Calculated properties

r2SCAN+rVV10 on r2SCAN geometries run on an extra Ag atom in amorphous SiOCN with 11% H, Fermi level at mid-gap (remark: not checked against measurements; the glass is a bond-switching model) finished: lowest-energy charge state = 1 e
harmonic transition-state theory on RPBE//rev-vdW-DF2 run on TaCl₅(ads) → TaCl₄(ads) + Cl(ads) on Al-terminated Al₃Ta(110) at an Cl precoverage of 7.2 nm⁻², slab area 1.4 × 10⁻¹⁴ cm² per cell (remark: the barrier may be far too high, as the path may not begin at the reactant's lowest pose; the surface itself rearranges; counts from the reactant's rearranged layer; may include a further rebuilding of the surface; DFT didn't follow the whole path; may be too fast, as any rise to the separated fragments isn't counted) finished: log10 of the reactive uptake coefficient at 300 °C, excluding site blocking by the layer = -27.8
r2SCAN+rVV10 run on hydroxylated (001) surface of anatase TiO₂ with 4.7 terminal OH groups per nm², N atom (bonded to 2 C and Hf; one of 2 alike) of intact adsorbed HfCp(NMe2)3, 0.78 nm⁻² coverage (remark: the real surface's full reconstruction is left out; at best metastable, as a reacted form is lower) finished: minimum bond distance r_min(N–C) = 1.45 angstrom, longest N-C bond distance = 1.46 angstrom, d(N–Hf) = 2.03 angstrom, z coordinate relative to the highest non-hydrogen atom of the slab without adsorbate = 2.5 angstrom
a mean-field microkinetic model on r2SCAN+rVV10//rev-vdW-DF2 (worse than guessing on published processes) run on thermal ALD of ZrSi2 on Si-terminated ZrSi2(021) (axes c < a < b) from Zr(CH3O)(MeCp)2(CH3), then SiHCl3, then H2, doses: 10 Pa for 2 s then 100 Pa for 10 s then 100 Pa for 10 s, with 5 s purges (remark: this model missed its lab check; the model has no sink for the precursor's carbon, so any that stays limits growth; some by-products' volatility is assumed; saturation is unsure, as dense layers rebuild the surface; no growth of ZrSi2, with solid SiC favoured; that may be false, as this functional puts deposition too far uphill; not yet steady) finished: net Si GPC at 100 °C = 0.012 atoms/nm², net Zr GPC at 100 °C = 0.00 atoms/nm²
rev-vdW-DF2 run on CH₃C* → CH₂C* + H* on the Al-terminated D0₂₃ ZrAl₃(110) surface (remark: this method missed its lab check) finished: forward barrier Ea,fwd, referenced to the adsorbed reactant = 0.58 eV
DD-r2SCAN run on zinc-blende AlAs (space group F-43m), Si on Al's site next to Te on As's site, in its lowest form at each charge (remark: not checked against measurements) finished: relaxation volume ΔV_rel of the 0 charge state = 8.0 Å3, slope of the defect formation energy versus biaxial strain in the (001) plane (tensile positive) for charge state 0 = -41 meV/%, dE_f/dε for uniaxial stress ∥ [110] (ε > 0 in tension, q = 0, min. over orientations) = -37 meV/%, rate of change of the formation energy with uniaxial-stress tensile strain along [110], q = 0, highest value over orientations = -3 meV/%
TASK on r2SCAN+rVV10 geometries run on Br-doped 2H-WSe₂ (P63/mmc, 6.25% of Se sites substituted, 2.0×10²¹ cm⁻³), bulk layered structure, periodically repeated neutral impurities, r2SCAN+rVV10 lattice of the pure host, spin-orbit coupling not included (remark: the same calculation in HSE06 missed its lab check) finished: cc component of the optical mass tensor for undoped host bands rigidly filled to the same electron density = 0.894 m₀, optical effective mass perpendicular to the c axis (undoped host, rigid bands, same electron concentration) = 0.561 m₀
ωB97X-D3(BJ) run on the gas-phase protolysis Sc(N(CH3)2)3 + N2H4 → Sc(N(CH3)2)2(NH2NH) + HN(CH3)2 finished: new Sc–N bond length in the first product = 2.02 angstrom, Mayer bond order of the first product's new scandium–nitrogen bond = 1.11, partial atomic charge (Hirshfeld) on Sc in product 1 = 0.63 e, new H–N bond length in the second product = 1.01 angstrom, Mayer bond order between the newly bonded H and N atoms in the second product = 0.98
rev-vdW-DF2 run on loss of one I atom from adsorbed CH₃CH₂I to the Ir(111) surface, leaving C₂H₅* and I*, at a CH₂CHCH₂ precoverage of 2.9 per nm², slab area 1.03 × 10⁻¹⁴ cm² per cell (remark: the program warned about an electronic state; the layer rearranges into a higher form than its reference, and a lower one may exist) finished: transition-state C–I bond length for the bond being broken = 2.92 angstrom, imaginary frequency of the transition state (magnitude, rigid slab) = 256 1/cm, transition-state net Bader charge of the adsorbate = 0.08 e, E_ZPE(TS) − E_ZPE(IS) = -0.08 eV
r2SCAN+rVV10 run on amorphous GeS2, reaction Ge-S + HBr → Ge-Br + H-S of one molecule with one Ge-S bond, at one 2.21 Å bond picked for a low transition state, with the attacked Ge bonded to 4 S, and the leaving S to 2 Ge at an angle of 99° to the bond (remark: barely checked against measurements; a learned potential made the glass; probably about 0.2 eV too low, to judge by coupled cluster on molecules; the attacked bond doesn't fully break) finished: saddle-point energy (isolated molecule + pristine glass taken as zero) = 0.01 eV, E_act with respect to the molecule's most favorable state next to the bond = 0.46 eV
r2SCAN ΔSCF run on Ti₃AlC–monoclinic HfO₂–Ti₃AlC junction with all three layers (001)-oriented, O atom (bonded to 3 Hf at 2.01 to 2.22 Å; 2.9 Å from the defect's centre; 4.8 Å into the monoclinic HfO2(001) from the electrode's outer plane) at Cl on O's site (2.2 Å into the monoclinic HfO2(001) from the electrode's outer plane) in a stack (remark: atoms' shifts narrowly missed their lab check; one small model of the interface; the stack's own moments are left out; the oxide's binding energies are probably too high) finished: O 1s XPS peak position in binding energy (EF = 0, calibrated to one measured peak) = 531.43 eV
TASK on r2SCAN geometries run on Al-site-doped AlAs (F-43m) with 6.8×10²⁰ C atoms per cm³ (3.12% of that sublattice), neutral dopants arranged periodically, fixed undoped r2SCAN cell, without spin-orbit interaction (remark: not checked against measurements) finished: calculated center of gravity of the majority-spin in-gap impurity band relative to the valence-band maximum = 1.39 eV, calculated in-gap impurity band minimum above the VBM (majority spin) = 1.09 eV, calculated height of the majority-spin in-gap dopant band top above the VB edge = 1.47 eV, fractional occupation of the majority-spin impurity band in the band gap = 96 %, C site-projected character of the majority-spin impurity band (IB) within the bandgap = 25 %, total projected weight on C's neighbors of the in-gap impurity states in the majority spin channel = 45 %
HSE06 run on ordered Hf₀.₅Zr₀.₅O₂ (space group Pc), C–Al defect pair (C_{O}–Al_{Hf}), polar orthorhombic phase, Hf and Zr in alternate (001) planes, charge 0, spin 1/2, on the O site with 2 Hf and 1 Zr at a mean 2.11 Å, about C1 symmetry, nucleus: O with 2 Zr at 2.03 to 2.15 Å and 1 Hf at 2.07 Å, 2.74 Å from the atom with the most spin finished: ¹⁷O A-tensor eigenvalue of smallest magnitude = -6.21 MHz, ¹⁷O A-tensor eigenvalue of intermediate magnitude = -6.38 MHz, ¹⁷O principal hyperfine coupling constant (largest in magnitude) = -19.6 MHz, core correction A1c to the ¹⁷O Fermi-contact hyperfine coupling = 3.45 MHz
HSE06 ΔSCF on r2SCAN geometries run on a-InGaO (In:Ga = 1:2), In atom (with a share of the trapped electrons; neighbours O at 2.12, 2.15, 2.22 and 2.25 Å; nearest metal Ga at 2.64 Å; 3.7 Å from the defect) at interstitial H (charge -1; as a hydroxyl; nearest metals Ga at 2.4 Å, Ga at 2.5 Å, Ga at 2.8 Å, In at 2.9 Å and In at 3.2 Å) (remark: not checked against measurements; a learned potential made the glass; metals trap two of the electrons, and in HSE06 such forms are almost never as stable as charge +1; includes a lasting rearrangement of the glass; without the cell's charged background, about 0.2 eV higher per unit of positive charge) finished: In 3d chemical shift in binding energy, referenced to the average of all In sites in the defect-free film = -0.47 eV
PBEsol run on vacancy-compensated Sc-doped Pca2₁ HfO₂, Sc on 6.25% of cation sites and vacancies on 1.56% of O sites, epitaxially strained to the (001) plane of the polar phase at +1% biaxial strain, in its own lowest-energy orientation, single Hf₃₀Sc₂O₆₃ SQS (remark: not checked against measurements) finished: smallest pseudocubic lattice constant = 4.994 angstrom, intermediate pseudocubic lattice parameter = 5.068 angstrom, longest pseudocubic lattice parameter = 5.273 angstrom
HSE06-D3(BJ) on r2SCAN+rVV10 geometries run on bilayer of GaSe-type Ga2SSe (Se-Ga-Ga-S from the bottom) on GaSe in AbbA AbbA stacking, sites labeled bottom to top, uppercase for anions and lowercase for cations, strained to the same lattice parameter (remark: not checked against measurements) finished: potential step (top vacuum minus bottom vacuum) = -215.4 mV
harmonic transition-state theory on optB88-vdW//rev-vdW-DF2 run on reaction Si3H8* → SiH3SiH2* + SiH3* on Si-terminated PtSi(011) (axes b < a < c) precovered with 6.3 Cl per nm², slab area 1.58 × 10⁻¹⁴ cm² per cell (remark: the same calculation in rev-vdW-DF2 missed its lab check on clean surfaces' barriers) finished: log10 of the forward rate coefficient in s⁻¹ at 200 °C = -9.2, log10 of the forward rate coefficient in s⁻¹ at 300 °C = -5.6, log10 of the forward rate coefficient in s⁻¹ at 400 °C = -3.1, log10 of the reactive uptake coefficient at 300 °C, excluding site blocking by the layer = -17.9
LAK on r2SCAN geometries run on amorphous In-Ga-Zn-O (In:Ga:Zn = 1:3:6), O atom (bonded to 1 In and 3 Zn; 3.70 Å from the defect) at interstitial H (charge +1; as a hydroxyl; nearest metals Ga at 2.5 Å, Zn at 2.6 Å, In at 3.0 Å, Zn at 3.0 Å and Zn at 3.1 Å) (remark: such values missed their lab check; a learned potential made the glass) finished: C_Q(¹⁷O) = 1.01 MHz
r2SCAN+rVV10 run on Si(100)-(2×1):Cl with one Cl per dimer atom, etch step Cl2(g) → Cl (held as an anion, near the surface but with no covalent bond to it) + Cl (on the site's own Si and its neighbour Si), with the surface's Si-Si parted (the first reaction of Cl2 near the Si-Ge back bond of (*Ge)(*Si)(*SiCl)SiCl; Ge in place of one of the site's Si neighbours), simulation box with 1.18 nm² in-plane area (remark: this method missed its lab check on barriers; another bond may react more easily) finished: activation energy Ea with respect to the adsorbed reactant state = 0.65 eV, barrier height relative to the separated reactants = 0.46 eV, Ea (reverse) = 0.71 eV, ΔE‡_overall (maximum of Ej − Ei with state j after state i) = 0.65 eV
LAK on r2SCAN geometries run on a-InZnO (In:Zn = 1:2), Zn atom (bonded to 4 O; 3.47 Å from the defect) at an O vacancy with two H 4.3 Å away (charge 0; as two H on metals; the missing O was bonded to 4 In; the metals nearest to the vacant site are In at 2.2 Å, In at 2.7 Å, In at 2.7 Å, In at 2.9 Å and Zn at 3.0 Å) (remark: such values missed their lab check; a learned potential made the glass; includes a lasting rearrangement of the glass) finished: ⁶⁷Zn NMR quadrupolar coupling parameter C_Q = 24.9 MHz
HSE06 run on zincite (zinc monoxide), diffusion of Zn-site Sc via Zn vacancies, path: the lowest for long-range travel within one plane, charge -1 (remark: not checked against measurements) finished: migration energy = 1.24 eV
RPBE run on Ta diffusion along the Σ13 (31-40)[0001] symmetric tilt grain boundary in hcp Ru (remark: the same calculation in r2SCAN missed its lab check; may depend on the cell's width) finished: migration energy of the Ta interstitial or interstitialcy along [0001] = 1.46 eV, migration energy of the Ta interstitial or interstitialcy along [5-720] = 1.88 eV
HSE06 ΔSCF on r2SCAN geometries run on amorphous In-Ga-Zn-O (In:Ga:Zn = 2:3:1), Zn atom (with a share of the trapped electrons; neighbours O at 1.94, 1.99 and 2.00 Å; nearest metal In at 2.82 Å; 3.69 Å from the defect) at interstitial H (charge -1; as a hydroxyl; nearest metals Ga at 2.5 Å, In at 2.7 Å, In at 2.8 Å, In at 3.0 Å and Ga at 3.0 Å) (remark: not checked against measurements; a learned potential made the glass; it may ionize in a larger cell; metals trap two of the electrons, and in HSE06 such forms are almost never as stable as charge +1; without the cell's charged background, about 0.2 eV higher per unit of positive charge) finished: Zn 2p chemical shift in binding energy, referenced to the average of all Zn sites in the defect-free film = -0.54 eV
ωB97X-D3(BJ) run on the product complex of the gas-phase silylation Rh(CH2CHCH2)3 + Si2Cl6 → Rh(CH2CHCH2)2(SiCl3) + SiCl3CH2CHCH2, singlet finished: Si–C distance (bond formed in the reaction) = 1.85 angstrom, Si-C MBO (bond formed on reaction) = 1.10
transition-state theory on rev-vdW-DF2//r2SCAN+rVV10 run on NH₂/H-terminated GaN(10-10) (one NH₂ per surface Ga, one H per surface N), reaction N-GaMe2* + NH3 + NH3 → N-GaMe(NH2)* + CH4 + NH3 (co-reactant's ligand exchange; following N-H* + GaMe3 → N-GaMe2* + CH4; the grafted Ga is bonded to one N and one NH2 of the surface), simulation box cross-sectional area: 0.99 nm2 (remark: r2SCAN+rVV10 missed its lab check on barriers; a higher saddle may lie on the way; a lower path may exist) finished: base-10 logarithm of the forward reaction rate constant (s⁻¹) from the adsorbed complex at 100 °C = -17.4, base-10 logarithm of the forward reaction rate constant (s⁻¹) from the adsorbed complex at 200 °C = -11.4, base-10 logarithm of the forward reaction rate constant (s⁻¹) from the adsorbed complex at 300 °C = -7.4, base-10 logarithm of the forward reaction rate constant (s⁻¹) from the adsorbed complex at 400 °C = -4.7
CCSD(T)//ωB97X-D3(BJ) run on fragmentation of gaseous TeH(NiPr₂) into TeH and NiPr₂⁻ upon electron capture (remark: not checked against measurements) finished: Eth (thermochemical, 0 K) = 0.81 eV
HSE06 on r2SCAN geometries run on amorphous Ga-Zn oxide (Ga:Zn = 1:5), O atom (bonded to 1 Ga and 3 Zn; 2.89 Å from the defect) at an O vacancy with one H 2.3 Å away (charge -1; as H on metal; the missing O was bonded to 1 Ga and 3 Zn; the metals nearest to the vacant site are Zn at 1.3 Å, Ga at 1.5 Å, Zn at 2.0 Å, Zn at 2.4 Å and Zn at 3.5 Å) (remark: such values missed their lab check; a learned potential made the glass; metals trap two of the electrons, and in HSE06 such forms are almost never as stable as charge +1) finished: C_Q(¹⁷O) = -2.00 MHz
rev-vdW-DF2 run on the reaction HCOOH* → COOH* + H* on Mo(321) precovered with 10.8 F per nm², 1.11 nm² cell finished: transition-state C–H bond length for the bond being broken = 1.34 angstrom, imaginary frequency of the transition state (magnitude, rigid slab) = 124 1/cm, transition-state net Bader charge of the adsorbate = -0.57 e, E_ZPE(TS) − E_ZPE(IS) = -0.14 eV
HSE06 run on bixbyite indium sesquioxide, H–Zn defect pair (Hᵢ–Zn_{In}), In site with 6 O ligands, mean bond length 2.19 Å, net spin moment 1 μB when the charge is +1 and 0 μB when it is 0, metastable geometry at charge 0 (remark: the host also self-traps holes; from an extrapolated curve; such barriers missed their lab check, and real ones can be far lower) finished: hole capture barrier Eb (classical, CCD, initial charge state q = 0) = 0.02 eV, Marcus-theory energy barrier to hole capture, initial charge 0 = 0.04 eV
B3LYP-D4/C-PCM with 12 explicit outer waters run on [GaBr₂(H₂O)₄]+ in water, octahedral, spin multiplicity 1 finished: av. Ga–Br bond distance = 2.489 angstrom, mean Ga–O(water) bond distance = 2.056 angstrom, number of H-bonds donated by the solute to the outer waters = 8, number of H-bonds accepted by the solute from the outer waters = 2
r2SCAN+rVV10//rev-vdW-DF2 run on SiH₂Br* → SiH₂* + Br* on the Si-terminated Mo₅Si₃(110) surface (remark: the same calculation in rev-vdW-DF2 missed its lab check) finished: forward barrier Ea,fwd, referenced to the adsorbed reactant = 0.79 eV
PBEsol ΔSCF on r2SCAN+rVV10 geometries run on bare W(110) surface, O atom (bonded to H and C, and to W of the surface) of intact adsorbed CF3COOH, 0.88 nm⁻² coverage (remark: not checked against measurements) finished: O 1s CLS with the bare substrate's work function added, vs. gaseous CF₃COOH (O site bonded to H and C) = -2.81 eV